DFT results

amorphous oxide with a metal composition of In:Ga:Zn = 3:1:1, O atom (bonded to 1 In and 2 Ga; 2.95 Å from the defect) at an O vacancy (charge 0; the missing O was bonded to 2 In, 1 Ga and 1 Zn; nearest metals In at 1.4 Å, Ga at 1.7 Å, Zn at 2.5 Å, In at 2.5 Å and In at 3.7 Å) by HSE06 on r²SCAN geometries (remark: such values missed their lab check; a learned potential made the glass) → quadrupole coupling C_Q of ¹⁷O 5.42 MHz
Si(100)-(2×1):H with one H on each dimer atom, etch step (*Si)2(*SiH)SiF + HF(g) → (*Si)2SiF2 + *SiH2 (HF breaking the Si-Si dimer bond), A = 1.18 nm² per surface cell by rev-vdW-DF2//r²SCAN+rVV10 (remark: r2SCAN+rVV10 missed its lab check on barriers) → activation barrier (from the adsorbed state) 1.40 eV, transition-state energy (relative to the separated reactants) 1.06 eV, reverse barrier 2.49 eV
rearranged form of bare β-Si3N4(0001), after replacing 2.7 N per nm² by 3 Cl each, reaction N(surface) + 3 HCl(g) → 3 Cl(surface) + NH3(g), 1.50 nm² cell by rev-vdW-DF2//r²SCAN+rVV10 (remark: not checked against measurements; a rebuilt layer, which a real surface needn't reach; its edge-sharing tetrahedra may be unusually reactive) → mean reaction energy (from zero up to this coverage) -4.88 eV, mean reaction energy (from 2.0 per nm² up to this coverage) 1.39 eV
bare W(110), HfCl4 adsorbed on a full inhibitor layer of trimethoxy(phenyl)silane (bound by SiPh(OMe)3 → SiC9H13O3* + ½ H2; 1.3 per nm²), less one molecule per cell,, 1.48 nm² cell by optB88-vdW//r²SCAN+rVV10 (remark: not checked against measurements) → molecular adsorption energy (negative if bound) -2.77 eV
AlH₃Cl(ads) → AlH₃(ads) + Cl(ads) on Al-terminated Al₃Ta(110) by harmonic transition-state theory on RPBE//rev-vdW-DF2 → log10 of the forward rate constant in s⁻¹ (200 °C) 11.8, log10 of the forward rate constant in s⁻¹ (300 °C) 12.1, log10 of the forward rate constant in s⁻¹ (400 °C) 12.2, log10 of the backward rate constant in s⁻¹ (300 °C, per site at unit coverages) 10.9
adsorbed layer of C atoms on Si-terminated NbSi₂(101̄2), lateral cell area: 1.53 nm² by rev-vdW-DF2 (remark: the surface itself rearranges; at best metastable in rev-vdW-DF2) → work function (5.9 per nm²) 4.82 eV, mean Bader charge per adsorbate (5.9 per nm²) -2.03 e, work function (8.5 per nm²) 4.72 eV, mean Bader charge per adsorbate (8.5 per nm²) -2.08 e
gaseous SeH, name: selenium monohydride by binary-encounter-Bethe (BEB) theory on Hartree-Fock orbitals with an ωB97M-V threshold (remark: not checked against measurements) → total electron-impact ionization cross section at 10 eV 0.0219 Å², total electron-impact ionization cross section at 12 eV 0.436 Å², total electron-impact ionization cross section at 15 eV 1.25 Å², total electron-impact ionization cross section at 20 eV 2.50 Å², total electron-impact ionization cross section at 30 eV 3.87 Å², total electron-impact ionization cross section at 50 eV 4.68 Å²
TS of WCl₅(g) + Si(OOH)(OSiH₃)₃(g) → W(OOSi(OSiH₃)₃)Cl₄(g) + HCl(g), doublet path; second reactant: a molecular model of a hydroperoxide; surface modeled: silica by ωB97X-D3(BJ) → H-Cl distance (forming bond) 1.44 Å, H-Cl Mayer bond order (forming bond) 0.65